Computed values

Crystal	System	Theory	Remark	Result
gas-phase reaction HfCpCl3 + SiH3NHSiH3 → Hf(N(SiH3)2)CpCl2 + HCl	second reactant: a molecular model of an imide bridge; surface modeled: silicon nitride	PW6B95-D3(BJ)//ωB97X-D3(BJ)	not checked against measurements	reaction enthalpy at 298 K 62.1 kJ/mol
CH3OH* → CH2OH* + H* on Mo(110) precovered with 2.7 CH2CHCH2/nm²	1.12 nm² surface supercell	optB88-vdW//rev-vdW-DF2	the same calculation in rev-vdW-DF2 missed its lab check on clean surfaces' barriers	activation barrier from the adsorbed reactant 0.91 eV; reverse activation barrier from the separately adsorbed products 1.21 eV; energy of the transition state less that on the clean surface, both relative to the gas 0.30 eV